First-principles data

When Ti<sub>3</sub>Zn<sub>2</sub>Ga [P-3m1, #164] is calculated with r2SCAN+SOC, the formation energy from the elements is -0.32 eV per atom.

When NaAgCdS<sub>2</sub> [P3m1, #156] is calculated with PET-OMat-S (machine-learned potential), the formation energy from the elements is -0.61 eV per atom.

We ran PBEsol on YAu<sub>2</sub>Al [Fm-3m, #225] and found that its formation energy from the elements is -0.74 eV per atom.

We ran OFR2 on CaLiAs [I4/mmm, #139] and found that its formation energy from the elements is -0.96 eV per atom.

When Ti4CuZn [P4/mmm] is calculated with r2SCAN+SOC, the formation energy from the elements is -0.16 eV per atom.

We ran PBEsol on CaNiO2 [Cmcm] and found that its formation energy from the elements is -1.91 eV per atom.

When KAlSe<sub>2</sub> [I-42d, #122] is calculated with r2SCAN, the formation energy from the elements is -1.30 eV per atom.

When Fr2AgYBr2Cl4 [I4/mmm] is calculated with TM, the formation energy from the elements is -1.91 eV per atom.

When BaCu<sub>2</sub>B<sub>2</sub> [I4/mmm, #139] is calculated with MACE-MPA-0 (machine-learned potential), the formation energy from the elements is 0.31 eV per atom.

When ordered LiTlS<sub>0.5</sub>Se<sub>1.5</sub> [C2, #5] is calculated with MACE-MPA-0+D3(BJ) (machine-learned potential), the formation energy from the elements is -0.66 eV per atom.

When Cs<sub>2</sub>MgI<sub>2</sub>Cl<sub>2</sub> [I4/mmm, #139] is calculated with PBEsol+D3(BJ), the formation energy from the elements is -2.14 eV per atom.

We ran r2SCAN+rVV10 on Sn<sub>2</sub>CSi [R3m, #160] and found that its formation energy from the elements is 0.57 eV per atom.

We ran PBEsol on VWSe<sub>2</sub>Te<sub>2</sub> [P-6m2, #187] (remark: doubtful: it includes the strain energy of another functional's geometry) and found that its formation energy from the elements is -0.42 eV per atom.

We ran RPA@r2SCAN on ZnNiP [F-43m, #216] and found that its formation energy from the elements is -0.15 eV per atom.

When ordered Sn<sub>0.2</sub>Ge<sub>0.4</sub>Si<sub>0.4</sub> [Cm, #8] is calculated with LDA, the formation energy from the elements is 0.07 eV per atom.

When ordered Cd<sub>0.625</sub>Hg<sub>0.125</sub>Zn<sub>0.25</sub>S [P3m1, #156] is calculated with r2SCAN, the formation energy from the elements is -0.77 eV per atom.

When KMg<sub>2</sub>Cd<sub>2</sub>P<sub>3</sub> [R-3m, #166] is calculated with HSE06, the formation energy from the elements is -0.53 eV per atom.

When Ba<sub>2</sub>ScLiO<sub>4</sub> [P4/mmm, #123] is calculated with r2SCAN+D3(BJ)-ATM, the formation energy from the elements is -2.97 eV per atom.

We ran HSE06 on Ta<sub>3</sub>Mo [P4/nmm, #129] and found that its formation energy from the elements is -0.12 eV per atom.

We ran r2SCAN+SOC on Ga3N2Sb [Cm] (remark: doubtful: it includes the strain energy of another functional's geometry) and found that its formation energy from the elements is -0.15 eV per atom.

When Sn<sub>3</sub>WS<sub>6</sub>Se<sub>2</sub> [P3m1, #156] is calculated with r2SCAN+rVV10, the formation energy from the elements is -0.49 eV per atom.

When LaZrCo2Ga2 [P-3m1] is calculated with MACE-MPA-0 (machine-learned potential), the formation energy from the elements is -0.48 eV per atom.

When KAgH<sub>2</sub> [C2/m, #12] is calculated with vdW-DF-cx, the formation energy from the elements is -0.10 eV per atom.

We ran r2SCAN on BaAg2SiS4 [I222] and found that its formation energy from the elements is -1.09 eV per atom.

We ran LAK on Ti<sub>4</sub>ZnInN<sub>2</sub> [P-6m2, #187] (remark: doubtful: it includes the strain energy of another functional's geometry) and found that its formation energy from the elements is -1.06 eV per atom.

When LaZrSbO<sub>6</sub> [P312, #149] is calculated with PBEsol, the formation energy from the elements is -2.73 eV per atom.

We ran AM05 on La<sub>2</sub>CuAuZn<sub>4</sub>Sn<sub>2</sub> [Amm2, #38] (remark: doubtful: it includes the strain energy of another functional's geometry) and found that its formation energy from the elements is -0.46 eV per atom.

We ran RPA@r2SCAN on CsN3 [P4/mmm] and found that its formation energy from the elements is -0.02 eV per atom. Experiment gives CsN3 (I4/mcm) a formation enthalpy of -2.4 kcal/mol (298 K).

We ran PET-OMat-S (machine-learned potential) on Sn<sub>2</sub>Si<sub>3</sub>C<sub>3</sub> [Pm, #6] and found that its formation energy from the elements is 0.37 eV per atom.

When BaLa2Ni [R3m] is calculated with HSE06, the formation energy from the elements is -0.09 eV per atom.

We ran r2SCAN on ordered Hg<sub>0.8</sub>Cd<sub>0.2</sub>Se<sub>0.2</sub>Te<sub>0.8</sub> [R3m, #160] and found that its formation energy from the elements is -0.27 eV per atom.

When Ti<sub>2</sub>VMoC<sub>4</sub> [P2/m, #10] is calculated with PBEsol, the formation energy from the elements is -0.64 eV per atom.